DFT results

Crystal  Symmetry  System  Theory  Remark  CBM effective mass [m_e]
α-quartz-type CO₂  -  at p = 7.5 GPa  GLLB-SC  -  1.23
LiSiNO  Pca21  -2.4% uniaxial strain along [010]  r²SCAN+D3(BJ)-ATM  -  0.50
orthorhombic V₃O₂F₄  Pmn2₁  -  RPBE  doubtful: the gap is so narrow that the bands may be inverted  2.93
rhombohedral CrFe₃O₆  R3  -  DFT-PBE  doubtful  3.08
Bi₂Se₂Te  -  sheet  revPBE  -  0.10
monoclinic Hf₃ZrSe₈  C2/m  (100) in-plane biaxial strain of +1%  DFT-PBE  doubtful  0.48
monoclinic Cd₄ZnHgTe₆  Pm  uniaxial strain ∥ [010]: +2.25%  r²SCAN+D3(BJ)  -  0.07
InGaAlN3  Imm2  +3.6% biaxial strain in the (001) plane  DFT (r2SCAN)  -  0.16
orthorhombic WMo₃S₈  Pmm2  under biaxial strain of +3% in the (010) plane, other dimensions fixed  GFN1-xTB (tight binding)  doubtful: it relaxed to a cell whose proportions differ from the given one's by over 8%  0.78
orthorhombic HfZr₃O₈  Immm  -  TPSS  doubtful  0.84
NaSbF6  Fm-3m  -  DFT-PBE  -  0.90
monoclinic Al₂TaNbO₈  Cm  (001) in-plane biaxial strain of -2%  DFT-PBE  doubtful  3.07
trigonal YAlN₂  P3m1  -  DFT-PBEsol  -  0.25
BaSrHf2O6  R3m  -  DFT-PBE  doubtful  0.47
monoclinic Si₅GeN₈  Pm  -  DFT-PBEsol  -  0.47
BiPb2TaO6  Fm-3m  -  DFT-PBE  -  0.34
rhombohedral La₄Zr₃O₁₂  R3̄  (0001) in-plane biaxial strain of -0.5%  SCAN  -  1.35
tetragonal Rb₂LiBiCl₆  P4/mmm  -  DFT-PBE  -  0.24
NaIO2H2  Cmcm  on the lattice of NaIO2F2  vdW-DF2  doubtful  0.79
cubic CsKTeCl₆  F4̄3m  -  vdW-DF-C09  -  0.49
trigonal Al₂BP₃  P3m1  -  DFT (LDA)  -  0.33
rhombohedral Si₂O₃H₂  R3̄  +2.4% strain along [0001], no Poisson relaxation  r²SCAN+D3(BJ)  -  1.45
monoclinic Ga₅AlP₄As₂  Cm  -  PBE+D3(BJ)  -  0.13
TiNbNO3  P21  on the lattice of ZrNbNO3  DFT-PBEsol  doubtful  1.85